First-principles data

wurtzite AlN [P63mc], +1% biaxial strain in the (10-10) plane by PBE => softest optical mode frequency at q = 0 (negative if unstable) 234.0 1/cm, orientationally averaged electronic relative permittivity εr,∞ 4.575; vs experimental value: unstrained AlN (P63mc): electronic permittivity = 4.6
trigonal PtSeTe [P3m1, #156] by PBEsol => a 3.915 Å, unit cell dimension c 4.934 Å, mass density 10.18 g/cm³, average nearest-neighbor distance ⟨dNN⟩ 2.599 Å, shortest Te–X distance (X in the first shell) 2.646 Å, first-shell Te bond distance (max.) 2.646 Å